* Al3PAs2 [Cm], neutral P self-interstitial, 36-atom cell: PBE max. displacement of host atoms 1.114 angstrom
* SrCu2Sb2 [P4/nmm], neutral Sb vacancy (5-fold site), 30-atom cell, from the pure elements: PET-MAD-S 1.6 (machine-learned potential) formation enthalpy 2.80 eV
* rocksalt NbC [Fm-3m], (001) surface plane, 6.7 Å film: PBE average DOS within approximately ±0.2 eV of the Fermi level 0.400 states/eV per atom
* NbTaHfC3 [I4mm], Mo on the Nb site, 1 in 5: r2SCAN a 3.195 angstrom, c-axis lattice parameter 13.54 angstrom, average of the 6 shortest interatomic distances from the doping site 2.272 angstrom, relative change in volume per atom -0.404 %